orthorhombic Cu2CdSiSe4 (Pmn2_1) was studied in TASK, where its photon energy at which the absorption coefficient reaches 10 μm⁻¹ equals 2.886 eV, its reflectance (589 nm) equals 22.58 %, its index of refraction n for 589 nm light equals 2.803, its extinction coefficient κ (λ = 589 nm) equals 0.141, its index of refraction n for 193 nm light equals 2.208 and its extinction coefficient κ (λ = 193 nm) equals 1.485. Within LAK, tetragonal Mg2Ti2Ir2InAl (P-4m2) (biaxial ε∥ = +0.5%, (001) plane) is found to have a photon energy at which the absorption coefficient reaches 10 μm⁻¹ of 1.602 eV, a reflectance (589 nm) of 56.97 %, an index of refraction n for 589 nm light of 5.825, an extinction coefficient κ (λ = 589 nm) of 2.751, an index of refraction n for 193 nm light of 1.448 and an extinction coefficient κ (λ = 193 nm) of 2.390. Within DFT-HSE06, Ag2CdSnTe4 (I-42m) (-2% uniaxial strain along [001]) is found to have a photon energy at which the absorption coefficient reaches 10 μm⁻¹ of 1.484 eV, a reflectance (589 nm) of 27.07 %, an index of refraction n for 589 nm light of 2.788, an extinction coefficient κ (λ = 589 nm) of 0.970, an index of refraction n for 193 nm light of 1.665 and an extinction coefficient κ (λ = 193 nm) of 2.044. tetragonal Na2CdSiSe4 (I-42m) was studied in MGGAC, where its photon energy at which the absorption coefficient reaches 10 μm⁻¹ equals 3.732 eV, its reflectance (589 nm) equals 13.58 %, its index of refraction n for 589 nm light equals 2.167, its extinction coefficient κ (λ = 589 nm) equals 0.000, its index of refraction n for 193 nm light equals 2.221 and its extinction coefficient κ (λ = 193 nm) equals 0.946. monoclinic Pb3Be3S2Se4 (Cm) (uniaxially strained by -0.75% along [010]) was studied in DFT-HSE06, where its photon energy at which the absorption coefficient reaches 10 μm⁻¹ equals 2.499 eV, its index of refraction n for 193 nm light equals 2.017 and its extinction coefficient κ (λ = 193 nm) equals 2.021. monoclinic Na4Y2ScInS8 (C2/m) (biaxial ε∥ = +2%, (100) plane) was studied in DFT-PBEsol, where its photon energy at which the absorption coefficient reaches 10 μm⁻¹ equals 2.542 eV, its reflectance (589 nm) equals 24.05 %, its index of refraction n for 589 nm light equals 2.921, its extinction coefficient κ (λ = 589 nm) equals 0.090, its index of refraction n for 193 nm light equals 2.011 and its extinction coefficient κ (λ = 193 nm) equals 1.740. Within DFT-r2SCAN, wurtzite-stannite CZTS (under an applied pressure of 12 GPa) is found to have a photon energy at which the absorption coefficient reaches 10 μm⁻¹ of 2.419 eV, a reflectance (589 nm) of 25.91 %, an index of refraction n for 589 nm light of 3.034, an extinction coefficient κ (λ = 589 nm) of 0.324, an index of refraction n for 193 nm light of 2.655 and an extinction coefficient κ (λ = 193 nm) of 1.709. In experiments on Cu2ZnSnS4 (I-4) at ambient pressure, the refractive index is 2.817 (at 590.4 nm, 300 K, spectroscopic ellipsometry). alpha-quartz silica ([11-20], [0001] shear strain component = +1.2%) was studied in DD-RSH-CAM, where its photon energy at which the absorption coefficient reaches 10 μm⁻¹ equals 12.42 eV, its reflectance (589 nm) equals 3.153 %, its index of refraction n for 589 nm light equals 1.432, its extinction coefficient κ (λ = 589 nm) equals 0.000, its index of refraction n for 193 nm light equals 1.478 and its extinction coefficient κ (λ = 193 nm) equals 0.000. Measurements on unstrained SiO2 (quartz, P3121) find a refractive index of 1.553 (at 589.3 nm, 293 K). orthorhombic SrO2 (strontium peroxide) (Pnma) (biaxial ε∥ = -0.8%, (001) plane) was studied in DFT-PBEsol, where its photon energy at which the absorption coefficient reaches 10 μm⁻¹ equals 5.548 eV, its reflectance (589 nm) equals 8.003 %, its index of refraction n for 589 nm light equals 1.789, its extinction coefficient κ (λ = 589 nm) equals 0.000, its index of refraction n for 193 nm light equals 2.088 and its extinction coefficient κ (λ = 193 nm) equals 0.227. tetragonal Ca5Bi2O2 (P4/mmm) (+3.6% (001) biaxial strain, out-of-plane dimension fixed) was studied in RS-DDH, where its photon energy at which the absorption coefficient reaches 10 μm⁻¹ equals 1.988 eV, its reflectance (589 nm) equals 30.70 %, its index of refraction n for 589 nm light equals 3.365, its extinction coefficient κ (λ = 589 nm) equals 0.610, its index of refraction n for 193 nm light equals 1.156 and its extinction coefficient κ (λ = 193 nm) equals 1.764. LaYTa2O8 (P2) was studied in DFT-HSE06, where its photon energy at which the absorption coefficient reaches 10 μm⁻¹ equals 6.071 eV, its reflectance (589 nm) equals 12.10 %, its index of refraction n for 589 nm light equals 2.067, its extinction coefficient κ (λ = 589 nm) equals 0.000, its index of refraction n for 193 nm light equals 2.955 and its extinction coefficient κ (λ = 193 nm) equals 0.414. Within DFT-HSE06, orthorhombic HfSi3C4 (Amm2) (Imm2-ordered, unlike-pair fraction 42%) is found to have a photon energy at which the absorption coefficient reaches 10 μm⁻¹ of 3.531 eV, a reflectance (589 nm) of 24.32 %, an index of refraction n for 589 nm light of 2.946, an extinction coefficient κ (λ = 589 nm) of 0.000, an index of refraction n for 193 nm light of 2.950 and an extinction coefficient κ (λ = 193 nm) of 1.695. Within Hartree-Fock, Rb4Te3Se (Pm) is found to have a photon energy at which the absorption coefficient reaches 10 μm⁻¹ of 7.886 eV, a reflectance (589 nm) of 7.390 %, an index of refraction n for 589 nm light of 1.747, an extinction coefficient κ (λ = 589 nm) of 0.000, an index of refraction n for 193 nm light of 2.007 and an extinction coefficient κ (λ = 193 nm) of 0.000. monoclinic SrAg2SnS3Se (P2) was studied in GW (G0W0 from r2SCAN), where its photon energy at which the absorption coefficient reaches 10 μm⁻¹ equals 2.906 eV, its reflectance (589 nm) equals 21.55 %, its index of refraction n for 589 nm light equals 2.732, its extinction coefficient κ (λ = 589 nm) equals 0.019, its index of refraction n for 193 nm light equals 2.358 and its extinction coefficient κ (λ = 193 nm) equals 1.689. Within PBE0, orthorhombic ZnSiO3 (zinc metasilicate) (Cmcm) is found to have a photon energy at which the absorption coefficient reaches 10 μm⁻¹ of 6.906 eV, a reflectance (589 nm) of 8.537 %, an index of refraction n for 589 nm light of 1.826, an extinction coefficient κ (λ = 589 nm) of 0.000, an index of refraction n for 193 nm light of 2.086 and an extinction coefficient κ (λ = 193 nm) of 0.081. Experiment gives ZnSiO3 (amorphous) a refractive index of 1.65 (at 589 nm). tetragonal SrPbSn2O6 (I-42m) (biaxial ε∥ = -1.5%, (100) plane) was studied in DFT-HSE06, where its photon energy at which the absorption coefficient reaches 10 μm⁻¹ equals 4.918 eV, its reflectance (589 nm) equals 12.16 %, its index of refraction n for 589 nm light equals 2.071, its extinction coefficient κ (λ = 589 nm) equals 0.000, its index of refraction n for 193 nm light equals 2.501 and its extinction coefficient κ (λ = 193 nm) equals 0.785. Within DFT-PBEsol, Cs2CdPH (P21/m) is found to have a photon energy at which the absorption coefficient reaches 10 μm⁻¹ of 1.811 eV, a reflectance (589 nm) of 27.92 %, an index of refraction n for 589 nm light of 3.091, an extinction coefficient κ (λ = 589 nm) of 0.644, an index of refraction n for 193 nm light of 1.164 and an extinction coefficient κ (λ = 193 nm) of 1.123. trigonal LaScAl2O6 (P-3m1) (uniaxially strained by +1% along [11-20]) was studied in GW (G0W0 from r2SCAN), where its photon energy at which the absorption coefficient reaches 10 μm⁻¹ equals 5.901 eV, its reflectance (589 nm) equals 9.628 %, its index of refraction n for 589 nm light equals 1.900, its extinction coefficient κ (λ = 589 nm) equals 0.000, its index of refraction n for 193 nm light equals 2.497 and its extinction coefficient κ (λ = 193 nm) equals 0.205. Within mBJ, monoclinic Na3CrH6 (C2/m) is found to have a photon energy at which the absorption coefficient reaches 10 μm⁻¹ of 5.260 eV, a reflectance (589 nm) of 5.750 %, an index of refraction n for 589 nm light of 1.631, an extinction coefficient κ (λ = 589 nm) of 0.000, an index of refraction n for 193 nm light of 2.342 and an extinction coefficient κ (λ = 193 nm) of 1.348. orthorhombic PbGe2SSe2 (Imm2) (under an applied pressure of 2 GPa) was studied in DFT-HSE06, where its photon energy at which the absorption coefficient reaches 10 μm⁻¹ equals 1.442 eV, its reflectance (589 nm) equals 51.27 %, its index of refraction n for 589 nm light equals 5.253, its extinction coefficient κ (λ = 589 nm) equals 2.004, its index of refraction n for 193 nm light equals 1.049 and its extinction coefficient κ (λ = 193 nm) equals 2.035. trigonal InSbSSe2 (P3m1) (uniaxially strained by +1% along [11-20]) was studied in OFR2, where its photon energy at which the absorption coefficient reaches 10 μm⁻¹ equals 1.626 eV, its reflectance (589 nm) equals 45.74 %, its index of refraction n for 589 nm light equals 3.972, its extinction coefficient κ (λ = 589 nm) equals 2.136, its index of refraction n for 193 nm light equals 1.297 and its extinction coefficient κ (λ = 193 nm) equals 1.599. Within TASK, monoclinic SO3 (sulfur trioxide) (P2_1/c) is found to have a photon energy at which the absorption coefficient reaches 10 μm⁻¹ of 8.018 eV, a reflectance (589 nm) of 5.460 %, an index of refraction n for 589 nm light of 1.610, an extinction coefficient κ (λ = 589 nm) of 0.000, an index of refraction n for 193 nm light of 1.796 and an extinction coefficient κ (λ = 193 nm) of 0.000. trigonal SrPbMgH6 (P3m1) was studied in DFT-HSE06, where its photon energy at which the absorption coefficient reaches 10 μm⁻¹ equals 3.626 eV, its reflectance (589 nm) equals 19.80 %, its index of refraction n for 589 nm light equals 2.603, its extinction coefficient κ (λ = 589 nm) equals 0.000, its index of refraction n for 193 nm light equals 1.566 and its extinction coefficient κ (λ = 193 nm) equals 1.752. trigonal MnSe (manganese selenide) (P-3m1) (biaxial ε∥ = -2%, (0001) plane) was studied in rev-vdW-DF2, where its photon energy at which the absorption coefficient reaches 10 μm⁻¹ equals 1.204 eV, its reflectance (589 nm) equals 34.21 %, its index of refraction n for 589 nm light equals 3.314, its extinction coefficient κ (λ = 589 nm) equals 1.240, its index of refraction n for 193 nm light equals 1.724 and its extinction coefficient κ (λ = 193 nm) equals 1.517. In the lab, unstrained MnSe (Fm-3m) shows a refractive index of 2.83 (long-wavelength limit, n infinity).